Simulation summary

We ran r2SCAN+rVV10 on substitutional Bi on the S site (next to 3 Mo) in ordered W₀.₅Mo₀.₅S₂ (P6̄m2) (1-in-16 replacement) and found that its net spin magnetization integrated over the cell is 0.997 μ_B and its maximum site-projected spin moment is 0.187 μ_B.
We ran vdW-DF3-opt2 on the (10-10) surface of Y3PdIn2Al3 (P-62m) (6.2 Å film) (remark: doubtful: it includes the strain energy of another functional's geometry) and found that its surface energy is 1.4 J/m².
When ordered In₀.₅Ga₀.₅Se₀.₅Te₀.₅ (P3m1) is calculated with rVV10 (remark: doubtful: it relaxed to a cell whose proportions differ from the given one's by over 8%), the hole effective mass mh* harmonically averaged over directions is 0.142 mₑ, the GH is 14.11 GPa, the E_Hill is 36.16 GPa, the single-crystal elastic constant C11 is 58.74 GPa and the single-crystal elastic constant C12 is 16.61 GPa.
We ran DFT-r2SCAN on Sr₂CaCr₃Ni₃P₆ (F222) and found that its calculated bandgap energy is 0.0 eV.
When Ta2W3 (Fmmm) is calculated with DFT-r2SCAN, the DOS within ~0.4 eV of EF is 0.566 states/eV per atom.
We ran DFT-PBEsol on the (100) surface of MgAg2TiSe4 (I-4) (8.9 Å film) and found that its mean distance to the closest neighbouring atom is 2.449 Å, its film thickness measured between the outermost atomic centers is 8.865 Å and its minimum atomic pair distance r_min is 2.297 Å.
When the PbCd₂SeTe₂(010) surface (Cm) (11.3 Å thick layer) is calculated with HSE12s, the calculated bandgap energy is 1.9 eV.
When the chromium aluminum carbide(112̄0) surface (R3̄m) (4.2 Å thick layer) is calculated with DFT-PBEsol, the net magnetization is 0.8 μB per atom.